Computed values

We ran ωB97M-V/SMD//B3LYP-D4 on the reaction of HF with SiF<sub>3</sub>–N(CH<sub>3</sub>)<sub>2</sub> (model compound for SiCN) that cleaves the Si–N linkage in aqueous solution (3 further explicit waters, etchant at 1 mol/L, associative path) (remark: this method missed its lab check) and found that its electronic energy of adduct INT3 minus the sum of the electronic energies of the isolated reactants is -162.8 kJ mol⁻¹ and its electronic energy of the post-reaction complex with respect to the separated reactants is -186.2 kJ mol⁻¹.
When Si-N bond breaking by H2O (H<sub>3</sub>PO<sub>4</sub>-assisted, aqueous, Si3N4 cluster model Si(OH)<sub>3</sub>-NHSi(NH<sub>2</sub>)<sub>3</sub>) (3 further explicit waters, etchant at 1 mol/L, associative path) is calculated with ωB97M-V/SMD//B3LYP-D4 (remark: this method missed its lab check), the electronic energy of adduct INT3 minus the sum of the electronic energies of the isolated reactants is -72.3 kJ mol⁻¹, the electronic energy of the fourth transition state relative to the separated reactants (Si-N breaks and H transfer) is -52.5 kJ/mol and the electronic energy of the post-reaction complex with respect to the separated reactants is -118.8 kJ mol⁻¹.